Compound; Symmetry; System; Method; Remark; Result
La2Mn2O3S2; I4/mmm; -; PBEsol; not the ground state; lowest optical phonon at the zone centre (negative if imaginary) 69.87 cm⁻¹
brownmillerite In2O5Sr2; -; -2.4% biaxial strain in the (100) plane; r2SCAN; -; "lowest optical phonon at the zone centre (negative if imaginary) 40.86 cm⁻¹; mean electronic relative permittivity 3.850; long-wavelength refractive index (mean over directions) 1.962"